Simulation summary

Al₄ZrO₈ [No. 12] was studied in HSE06 (on a learned potential's structures, which DFT didn't relax again where its forces were small, with any size correction from that potential's own relaxations, and in HSE06's lattice), where its migration barrier for interstitial Cu along the easiest path, by HSE06 equals 0.097 eV.
Within a search for hops corrected in HSE06 (with a learned potential, which alone relaxed some or all structures), strontium orthoarsenate (Sr₃(AsO₄)₂) [No. 166] is found to have a migration barrier for interstitial Cu along the easiest path, by HSE06 of 0.19 eV.
Within HSE06 (on a learned potential's structures, which DFT didn't relax again where its forces were small, with any size correction from that potential's own relaxations, and in HSE06's lattice), NiIn₂O₄ [No. 74] is found to have a migration barrier for interstitial Cu along the easiest path, by HSE06 of 0.519 eV.
Within HSE06 (on a learned potential's structures, which DFT didn't relax again where its forces were small, with any size correction from that potential's own relaxations, and in HSE06's lattice), magnesium metavanadate (MgV₂O₆) [No. 12] (remark: here with no correction for the supercell's size) is found to have a migration barrier for interstitial Cu along the easiest path, by HSE06 of 0.54 eV.
Sc₆WO₁₂ [No. 148] was studied in a search for hops corrected in HSE06 (with a learned potential, which alone relaxed some or all structures) (remark: here with no correction for the supercell's size), where its migration barrier for interstitial Cu along the easiest path, by HSE06 equals 1.022 eV.
Within a search for hops corrected in HSE06 (with a learned potential, which alone relaxed some or all structures), olivine MnFeSiO₄ (ion: Cu, by: interstitial, directions: 1) is found to have a migration barrier for interstitial Cu along the easiest path, by HSE06 of 1.181 eV.
α-bismuth orthotantalate (ion: Cu, by: interstitial, directions: 1) was studied in a search for hops corrected in HSE06 (with a learned potential, which alone relaxed some or all structures) (remark: here with no correction for the supercell's size), where its migration barrier for interstitial Cu along the easiest path, by HSE06 equals 0.64 eV.
Within HSE06 (on a learned potential's structures, which DFT didn't relax again where its forces were small, with any size correction from that potential's own relaxations, and in HSE06's lattice), ordered MgGe₀.₅Si₀.₅N₂ [No. 31] is found to have a migration barrier for interstitial Cu along the easiest path, by HSE06 of 0.2 eV.
B1 barium monoxide (ion: Cu, by: interstitial, directions: 1) was studied in a search for hops corrected in HSE06 (with a learned potential, which alone relaxed some or all structures) (remark: here with no correction for the supercell's size), where its migration barrier for interstitial Cu along the easiest path, by HSE06 equals 0.469 eV.
CaGeO3 perovskite [Pnma] was studied in HSE06 (on a learned potential's structures, which DFT didn't relax again where its forces were small, with any size correction from that potential's own relaxations, and in HSE06's lattice) (remark: here with no correction for the supercell's size), where its migration barrier for interstitial Cu along the easiest path, by HSE06 equals 0.614 eV.